Computed values

According to DFT-HSE06, the (11-20) surface of ZrAuIn [P63mc] (9.1 Å film) has a WF of 4.34 eV.
According to GW (G0W0 from PBEsol), the Br2 Cl4 Cs2 Te1 (101) surface [I4/mmm, no. 139] (12.2 Å film) has a calculated Eg (direct) of 4.683 eV.